Calculated properties

Q: What does r2SCAN+U give for TlCrWO₆ in P312, no. 149?
A: The average Bader volume of Tl is 15.4 Å3, the average Bader volume of Cr is 7.6 Å3, the average Bader volume of W is 8.5 Å3 and the average Bader volume of O is 12.7 Å3.

Task: estimate the r2SCAN+rVV10 result for VS₂ in R3m, no. 160.
Answer: average Bader volume of V 8.8 Å3 and average Bader volume of S 22.1 Å3